DFT results

Calculations on randomly placed Si atoms on Ti sites in TiSi2 (Cmcm) (3.0 per 100 lattice sites, or 9% of the Ti sites) with DFT-PBEsol (remark: many defects may have changed form on relaxing) yield a typical nearest-neighbour Ti–Ti separation of 3.26 angstrom, a typical separation of Ti from its nearest Si neighbour of 2.56 angstrom and a typical nearest-neighbour Si–Si separation of 2.43 angstrom.
With DFT-PBEsol, we obtain for randomly placed Al atoms on Ti sites in intermetallic Al2Ti (Cmmm) (19% of Ti sites, equivalent to 6.2 per 100 total lattice sites) a typical nearest-neighbour Ti–Ti separation of 2.97 angstrom, a typical separation of Ti from its nearest Al neighbour of 2.72 angstrom and a typical nearest-neighbour Al–Al separation of 2.76 angstrom.